{"formula": "chalcopyrite SnBeP2", "xc": "r²SCAN with the gap of HSE06, with independent particles", "n_max at 1550 nm": 3.16}
{"formula": "ZnAg2SiTe4", "sg": "I-4, #82", "case": "(0 0 1) face", "xc": "r2SCAN meta-GGA", "remark": "may be polar", "surface energy [J m⁻²]": 0.4}
{"formula": "AlNi6W", "sg": "P4/mmm, #123", "case": "(1 1 2) face, non-spin-polarized", "xc": "r2SCAN meta-GGA", "surface energy [J m⁻²]": 2.2}
{"formula": "Be2Si2AsP3", "sg": "C2", "xc": "r²SCANh", "electronic contribution to the dielectric constant": 8.53, "lowest zone-centre optical mode frequency [1/cm]": 171, "ω_max(Γ) with LO–TO splitting [1/cm]": 613}
{"formula": "Ga2Zn3CdAg2S8", "sg": "P1, #1", "xc": "r2SCAN meta-GGA", "K0 [GPa]": 70}
{"formula": "ZrHfSb", "sg": "P4/nmm, #129", "xc": "r2SCAN meta-GGA", "volume [Å3/atom]": 22}
{"formula": "Sc4CoNi2", "sg": "R-3m", "xc": "revTPSS", "theoretical band gap [eV]": 0.0}
{"formula": "WTi4C5", "sg": "R-3m, #166", "xc": "r2SCAN meta-GGA", "volumetric mass density [g cm⁻³]": 7.12, "ΔE vs. competing phases [meV/atom]": 48, "cohesive energy per atom [eV atom⁻¹]": 7.27, "density of states at the Fermi level [per eV per atom]": 0.20}
{"formula": "MoHfO4", "sg": "Cmmm, #65", "xc": "r²SCAN0", "theoretical lowest direct bandgap [eV]": 2.55, "volumetric mass density [g cm⁻³]": 7.87, "ΔE vs. competing phases [meV/atom]": 47}
{"formula": "CuBeGaSe3", "sg": "Cm", "xc": "AMSET without the carriers' screening of phonons (r²SCAN's bands fitted to HSE06's, with spin-orbit coupling)", "POP share of the total electron scattering rate at 600 K (pure crystal) [%]": 90, "AMSET n-type PF_best/PF_worst at 600 K and the optimal doping for the best axis": 4.1, "maximum n-type power factor along the best axis at 600 K (AMSET) [μW/(cm K²)]": 21.5, "electrical conductivity at an electron concentration of 10¹⁹ cm⁻³ and 600 K (AMSET) [S/cm]": 149, "electron drift mobility μ computed using AMSET at a carrier density of 10¹⁹ cm⁻³ and 600 K [cm2/V·s]": 93}
{"formula": "Ba2CoO3", "sg": "Immm", "xc": "HSE06, on the structure from r²SCAN+rVV10", "electronic contribution to the dielectric constant": 4.30}
{"formula": "NiGeTeO6", "sg": "P312, #149", "xc": "r²SCAN+U", "E_form [eV atom⁻¹]": -1.4}